When the aqueous cleavage of the Si-O bond of Si(OSiH3)2(OH)-OSiH3 (a cluster model of SiO2) by acid hydrolysis with H3O⁺ (3 further explicit waters, etchant at 1 mol/L, associative path) is calculated with LC-ωPBE-D3(BJ)/SMD//B3LYP-D4 (remark: this method missed its lab check; a structure keeps a stray imaginary mode; probably too high, as the hydronium must stay beside the bond), the Gibbs energy of the second intermediate relative to the separated reactants (adduct, 25 °C) is 78.7 kJ/mol.
When the aqueous cleavage of the Si-N bond of Si(NH2)2F-NHSiH3 (a cluster model of silicon nitride) by acid hydrolysis with H3O⁺ (4 further explicit waters, etchant at 1 mol/L, associative path) is calculated with PBE0-D3(BJ)/SMD//B3LYP-D4 (remark: this method missed its lab check; a structure keeps a stray imaginary mode), the Gibbs energy of the second intermediate relative to the separated reactants (adduct, 25 °C) is -26.9 kJ/mol.